DFT results

| compound | space group | system | method | result |
|---|---|---|---|---|
| ramsdellite titania | Pnma | uniaxial [001] strain of +2.4%, laterally clamped | r²SCAN | strain energy 2.244 meV/atom; axial stress under uniaxial loading (tensile positive) 2.607 GPa |
| gamma′-AlCo3 | - | (001) in-plane biaxial strain of +3% | EAM (force field) | strain energy 12.63 meV/atom; direction-averaged in-plane stress σ_ip (positive for tension) 5.539 GPa |